Computed values

compound; symmetry; case; theory; remark; net spin moment [μB per atom]
Re2Se3Te; P3m1, trigonal; with the lattice vectors of W2Se3Te; PBE; -; 0.07
Co3Rh; P-6m2, hexagonal; -; PBEsol; -; 1.42
CuBa2B2O6; R-3m, rhombohedral; pressurized to 12 GPa; PW91; -; 0.09
WVN2; R-3m, rhombohedral; with the lattice vectors of ZrWN2; r2SCAN; -; 0.43
TaVO4; P21, monoclinic; -; PBE; -; 0.33
CoAgCuAl; I-4m2; +2% biaxial strain in the (001) plane; PBEsol; -; 0.00
Heusler FeCo2In; Fm-3m; +1.5% biaxial strain in the (001) plane; PBEsol; -; 1.27
Fe3Co2Ni; P4/mmm; +1.5% biaxial strain in the (001) plane; PBE; -; 2.07
WReS4; P-6m2; -; LDA; -; 0.02
NbV3O8; Cmmm; -; PBEsol; -; 0.33
ZnNi3Cr2; P4/mmm, tetragonal; -; PBE; doubtful; 0.00
BeFeNi2; P4/mmm; -; optB88-vdW; -; 0.78